Simulation summary

Crystal, Space group, System, Theory, Result
hexagonal AlAg, #187, "neutral silver-site vacancy, Al-rich case, periodic cell with 36 atoms", DFT-PBEsol, formation energy 0.33 eV
trigonal ZnCdSe2, #156, "(11-20) face, film thickness 8.3 Å", rev-vdW-DF2, ionization energy 5.98 eV